Calculated properties

When Pd₃NiSi₄ in No. 6 is calculated with r2SCAN meta-GGA, the calculated band-gap energy is 0.0 eV.
We ran HSEsol on BaPdN in P42/mmc and found that its average DOS within approximately ±0.4 eV of the Fermi level is 0.352 states/eV per atom.